Simulation summary

| formula | system | method | remark | binding energy (positive if bound) relative to interstitial H 6.0 Å into the amorphous InGaZnO4, Fermi level at the CBM of amorphous InGaZnO4 [eV] |
|---|---|---|---|---|
| C on O's site with added H near the interface of amorphous SiO2 on amorphous InGaZnO4 | 6.4 Å into the amorphous InGaZnO4 from interface 2 | hybrid DFT (HSE06) | one site in one model; includes a wider rearrangement of the stack; an unsure charge correction; not checked against measurements | 0.32 |